Computed values

| compound | space group | system | theory | remark | result |
|---|---|---|---|---|---|
| monoclinic ordered SnGe1.5Si0.5N4 | #8 | +2.4% [001] uniaxial strain | DFT (PBEsol) | - | longest center-to-vertex distance in the N coordination polyhedron 2.158 Å; mean lateral strain ε_lat -0.525 % |
| tetragonal TaSbO5 | #107 | - | revTPSS | doubtful | hole effective mass (harmonic mean over directions) 1.422 mₑ |
| monoclinic PdNiGe2 | #11 | - | DFT (PBE) | - | DOS within ~0.2 eV of E_F 0.337 states/eV per atom |
| rhombohedral InScO3 | #161 | -3% isotropic strain within the (0001) plane | DFT (PBE) | - | wavenumber of the lowest-lying optical phonon at the Brillouin zone centre (negative if imaginary) 136.7 cm-1 |
| alpha-Tl | - | +1% isotropic strain within the (0001) plane | PET-OMAD-S (machine-learned potential) | - | wavenumber of the lowest-lying optical phonon at the Brillouin zone centre (negative if imaginary) 27.22 cm-1 |
| trigonal Pt5Fe | #164 | - | SevenNet-l3i5 (machine-learned potential) | - | E_form 0.00 eV/atom |
| rhombohedral ordered Sn0.1Ge0.2Si0.7 | #160 | +1.5% isotropic strain within the (0001) plane | DFT (PBE) | - | cell parameter a 4.045 Å; c-axis lattice parameter 48.61 Å; density ρ 3.331 g/cm³; mean distance to the closest neighbouring atom 2.404 Å; minimum first-shell coordination distance d_min of Ge 2.433 Å; longest center-to-vertex distance in the Ge coordination polyhedron 2.675 Å |
| TaAl5C4Si2 | P-3m1 | - | DFT (LDA) | - | DOS within ~0.4 eV of E_F 0.246 states/eV per atom |